methylated amorphous SiO2 (a model of SiOCH), with 2.8 Si-CH3 and 1.4 OH per nm², reaction O-H* + Ru(EtCp)(dmpd) → O-Ru(EtCp)* + Hdmpd (Ru(EtCp)(dmpd) = (2,4-dimethylpentadienyl)(ethylcyclopentadienyl)ruthenium) at a full inhibitor layer of (dimethylamino)trimethylsilane (bound by SiMe3(NMe2) + H* → SiC3H9* + C2H7N; 0.7 per nm²), 1.45 nm² cell | r2SCAN+rVV10 (remark: not checked against measurements; one patch of a glass that a learned potential made; the slab may have a lower form; the top may be a constrained point on the way into the layer) | ΔE‡ relative to the separated reactants 1.08 eV | ETS(inhibited) − ETS(uninhibited), each at its best site 0.65 eV